First-principles data

| Crystal | System | Theory | Remark | Result |
|---|---|---|---|---|
| otherwise H-covered Si(001)-2×1 with rebonded SB steps | reaction Si(SiH3)4(g) → Si(SiH3)3* + SiH3* (dissociative adsorption) at two neighbouring rebonded atoms at a step's foot (bare Si and bare Si), 4.73 nm² cell | transition-state theory on rev-vdW-DF2//r2SCAN+rVV10 | r2SCAN+rVV10 missed its lab check on barriers; a barrierless path may exist | lg(k/s⁻¹), adsorbed state → TS, at 400 °C 9.8; lg(k/s⁻¹), adsorbed state → TS, at 600 °C 10.4; lg(k/s⁻¹), adsorbed state → TS, at 800 °C 10.8; lg(k/s⁻¹), adsorbed state → TS, at 1000 °C 11.1 |
| α-cristobalite SiO2(101) with 4.9 single silanols per nm² | reaction O-H* + VO(OiPr)3 → O-VO(OiPr)2* + iPrOH (first ligand exchange), 1.63 nm² cell | transition-state theory on rev-vdW-DF2//r2SCAN+rVV10 | r2SCAN+rVV10 missed its lab check on barriers | lg(k/s⁻¹), adsorbed state → TS, at 100 °C 3.3; lg(k/s⁻¹), adsorbed state → TS, at 200 °C 5.2; lg(k/s⁻¹), adsorbed state → TS, at 300 °C 6.4; lg(k/s⁻¹), adsorbed state → TS, at 400 °C 7.2 |
| otherwise clean silicon (001)-(2×1) surface | reaction H* + H* → H2(g) (recombinative desorption) at neighbouring atoms of two dimers in one row (Si-H and Ge-H), 2.36 nm² cell | transition-state theory on RPBE//r2SCAN+rVV10 | r2SCAN+rVV10 missed its lab check on barriers; the reference surface relaxed to a lower form | lg(k/s⁻¹) at 400 °C 1.1; lg(k/s⁻¹) at 600 °C 4.0; lg(k/s⁻¹) at 800 °C 5.7; lg(k/s⁻¹) at 1000 °C 7.0 |